Q: What does r²SCAN give for ordered GeS0.5Te0.5 (space group #8) (+2% biaxial strain in the (001) plane)?
A: The total energy per atom referenced to zero strain is 2.746 meV atom⁻¹ and the average in-plane normal stress (+ tensile, − compressive) is 0.943 GPa.

Q: What does PET-OMAD-S (machine-learned potential) give for ordered In0.5Al0.5Bi (space group #156)?
A: The bulk modulus B is 38 GPa.